First-principles data

We ran hybrid DFT (HSE06) on Li2RhIn (F-43m) and found that its calculated band gap is 0.00 eV.
When monoclinic Tl₂RbKO₂ (Cm) (-2.4% biaxial strain in the (010) plane, other dimensions held) is calculated with hybrid DFT (HSE06), the calculated band gap is 1.92 eV.
We ran v2-sregTM on Ca2RhNiZn (Imm2) (at 6 GPa) and found that its calculated band gap is 0.00 eV.
We ran r2SCAN+D3(BJ) on cubic Ga₄YSr (F4̄3m) and found that its calculated band gap is 0.00 eV.
We ran HISS+SOC on GaTa₂C MAX phase (P6₃/mmc) (+2.4% biaxial strain in the (0001) plane) and found that its calculated band gap is 0.00 eV.
We ran HSEsol+SOC on AuPd2Sn (P3m1) and found that its calculated band gap is 0.00 eV.
We ran GW (G₀W₀@HSE06) on tetragonal La₂SrS₂F₄ (I4/mmm) (+1% biaxial strain in the (001) plane) and found that its calculated band gap is 3.71 eV.
We ran evGW0@PBEsol on orthorhombic Rb₄IBr₃F₄ (Amm2) and found that its calculated band gap is 5.18 eV.
We ran AM05 on tetragonal InAgAuCu (I4̄m2) and found that its calculated band gap is 0.00 eV.
We ran hybrid DFT (HSE06) on tetragonal Cd₂SeTe (P4̄m2) and found that its calculated band gap is 1.32 eV.
When monoclinic SnZn₂Mg₂GeO₈ (C2/m) is calculated with DFT (r2SCAN), the calculated band gap is 2.87 eV.
We ran PBEsol+SOC on tetragonal MnRb₂F₅Br (I4mm) and found that its calculated band gap is 1.73 eV.
When trigonal Ca₂SrO₃ (P3̄m1) (at 6 GPa) is calculated with DSH, the calculated band gap is 6.64 eV.
We ran HSE06+D3(BJ) on trigonal ZrHfS₄ (P3̄m1) and found that its calculated band gap is 1.69 eV.
When monoclinic SnCs₂Cl₄Br₂ (C2/m) is calculated with DD-RSH-CAM+SOC, the calculated band gap is 5.05 eV.
We ran hybrid DFT (HSE06) on cubic SnBaNaK (F4̄3m) and found that its calculated band gap is 1.14 eV.